DFT results

| Formula | Symmetry | Functional | Result |
|---|---|---|---|
| Mg3Hg | P63/mmc | r2SCAN+rVV10 | magnetic moment per atom 0.00 μB per atom |
| ThSnAs | P4/nmm | r2SCAN+rVV10 | width of the photon-energy interval showing hyperbolic behaviour 0.00 eV; chroma C* 6; L* value 76; CIELAB a* -6; CIELAB b* 2; smallest eigenvalue of the plasma frequency tensor 4.88 eV |
| Tc2H | P-31m | r2SCAN | V/N 10.1 Å³ per atom |
| Cs2AgGaCl6 | Fm-3m, #225 | an optimally tuned hybrid with spin-orbit coupling | computed bandgap 3.81 eV |